AlBNP (space group P-6m2), +3% uniaxial strain along [11-20], other dimensions held by r2SCAN+D3(BJ) → calculated lowest direct bandgap 0.647 eV
AlBaSiH (space group P3m1) by GW (G0W0 from PBE) → calculated lowest direct bandgap 1.627 eV
Y2GaN3 (space group P3m1) by PBE0@PBE → calculated lowest direct bandgap 3.038 eV
CuY2CsS4 (space group Cmcm) by r2SCANh → calculated lowest direct bandgap 1.894 eV